First-principles data

r²SCAN+rVV10 predicts that R-3m Bi2Se3(0001) on R-3m NaYS2(0001) has a work of separation (WoS) of 0.338 J/m^2, a minimum atom–atom distance between film and substrate of 3.11 Å and a dipole-induced potential shift at the interface of 0.925 eV. r²SCAN+rVV10 gives a Fm3̄m TiN(100)/P4̄3m Cu₃TaTe₄(100) junction a minimum atom–atom distance between film and substrate of 1.90 Å and a dipole-induced potential shift at the interface of -0.598 eV.